DFT results

Compound, Space group, System, Functional, Remark, Result, experiment
LuAlO3, R32, -, PBE, -, min. optical phonon freq. at Γ (imag. as negative) 135.2 1/cm, -
ScAlO3, Imma, -, rigid-ion Morse (force field), -, min. optical phonon freq. at Γ (imag. as negative) 115.7 1/cm, -
ordered In0.5Ga0.5P0.5Sb0.5, Pmm2, -, CHGNet 0.3.0 (machine-learned potential), doubtful: it relaxed to a cell whose proportions differ from the given one's by over 8%, min. optical phonon freq. at Γ (imag. as negative) 44.55 1/cm, -
AlLi, P-6m2, -, PBE, -, min. optical phonon freq. at Γ (imag. as negative) 205.0 1/cm, -
MgSnAs2, P3m1, -, SevenNet-l3i5 (machine-learned potential), -, min. optical phonon freq. at Γ (imag. as negative) 56.25 1/cm, -
cubic double perovskite Ba2YNbO6, -, +1% equibiaxial strain in (111), r2SCAN, -, min. optical phonon freq. at Γ (imag. as negative) -77.16 1/cm, -
ordered W0.5Mo0.5, Cmmm, -4.5% equibiaxial strain in (001), PBE, -, min. optical phonon freq. at Γ (imag. as negative) 137.7 1/cm, -
Bi2O2Se, I4/mmm, -2.4% uniaxial strain along [001], MS2, -, min. optical phonon freq. at Γ (imag. as negative) 51.07 1/cm, -
ScVMo2, P2/m, -, PET-MAD-S 1.6 (machine-learned potential), -, min. optical phonon freq. at Γ (imag. as negative) 150.6 1/cm, -
ScPb2TaO6, Amm2, -, PBEsol, -, min. optical phonon freq. at Γ (imag. as negative) 44.56 1/cm; average high-frequency dielectric constant 6.248; zero-frequency electronic refractive index (directional average) 2.500, "ScPb2TaO6 (perovskite): refractive index 2.443 (single crystal, at 700 nm, prism critical angle)"
L12 TaRh3, -, -, PBEsol, -, min. optical phonon freq. at Γ (imag. as negative) 132.0 1/cm, -
ThPd2Si2, I4/mmm, -, r2SCAN, -, min. optical phonon freq. at Γ (imag. as negative) 87.66 1/cm, -
B2 YZn, Pm-3m, +1% biaxial strain in the (111) plane, PBEsol, -, min. optical phonon freq. at Γ (imag. as negative) 137.9 1/cm, -
MgCd5Se5Te, Cm, -, PET-MAD-S 1.6 (machine-learned potential), -, min. optical phonon freq. at Γ (imag. as negative) 33.00 1/cm, -
GaAl2Sb2As, P3m1, +3% biaxial strain in the (10-10) plane, r2SCAN, -, min. optical phonon freq. at Γ (imag. as negative) 48.82 1/cm, -
GeSbCl, P3m1, -, PBE, -, min. optical phonon freq. at Γ (imag. as negative) -28.00 1/cm, -
Ag3NbSe4, P-43m, -, PBE, -, min. optical phonon freq. at Γ (imag. as negative) 40.71 1/cm; average high-frequency dielectric constant 5.577, -
Bi2RuCoO6, P4/mmm, -, SevenNet-0 (machine-learned potential), -, min. optical phonon freq. at Γ (imag. as negative) -279.8 1/cm, -
Li2AuP, P63/mmc, +2.4% equibiaxial strain in (0001), PBEsol, -, min. optical phonon freq. at Γ (imag. as negative) 31.34 1/cm, -
Cs2AgScCl6, Fm-3m, -, r2SCAN, -, min. optical phonon freq. at Γ (imag. as negative) 48.44 1/cm, -
Ge2CO2, -, "sheet, -1.5% biaxial strain in its plane", PBEsol, -, min. optical phonon freq. at Γ (imag. as negative) 161.1 1/cm, -
NbP, I41md, under 7.5 GPa pressure, optB88-vdW, -, min. optical phonon freq. at Γ (imag. as negative) 177.7 1/cm, -
CaAg5, P6/mmm, -, AM05, -, min. optical phonon freq. at Γ (imag. as negative) 37.72 1/cm, -
NiAuCu2In2, P-6m2, -, PET-OMat-S (machine-learned potential), -, min. optical phonon freq. at Γ (imag. as negative) -55.42 1/cm, -
ReO3-type WO3, -, -1.6% strain applied along the [001] axis, SevenNet-l3i5 (machine-learned potential), -, min. optical phonon freq. at Γ (imag. as negative) -149.1 1/cm, -
AlB2-type HfB2, -, -, LDA, -, min. optical phonon freq. at Γ (imag. as negative) 458.1 1/cm, -
HgZnTe2, P3m1, on the lattice of CdZnTe2, PBEsol, -, min. optical phonon freq. at Γ (imag. as negative) 22.73 1/cm, -
TaS2, -, "2D form, strained +1.6% along both in-plane axes", BLYP, -, min. optical phonon freq. at Γ (imag. as negative) 149.7 1/cm, -
ordered HgSe0.5Te0.5, P3m1, -, PBEsol, -, min. optical phonon freq. at Γ (imag. as negative) 18.53 1/cm, -
B2 MgTl, Pm-3m, +0.75% equibiaxial strain in (001), PBEsol, -, min. optical phonon freq. at Γ (imag. as negative) 145.6 1/cm, -
NbV, Cmmm, shear strain of +1.5% between the [100] and [001] directions, PBEsol, -, min. optical phonon freq. at Γ (imag. as negative) 152.4 1/cm, -
orthorhombic perovskite KNbO3, -, shear strain of +2.25% between the [100] and [010] directions, PBEsol, -, min. optical phonon freq. at Γ (imag. as negative) -50.05 1/cm; average high-frequency dielectric constant 5.582; zero-frequency electronic refractive index (directional average) 2.363, "unstrained KNbO3 (Amm2): electronic permittivity 4.69, refractive index 2.3"